r2SCAN with the gap of HSE06, with independent particles predicts that ZnMn₂O₄ (space group No. 141) (gap: HSE06) has a film thickness required to reach an optical density of 3 at 193 nm of 99 nm, a refractive index n of the film at 193 nm of 2.69 and a 193 nm k value of the film of 1.04. r²SCAN gives the (110) face of L10 PdAu (space group No. 123) a surface energy per unit area of 1.5 J m-2.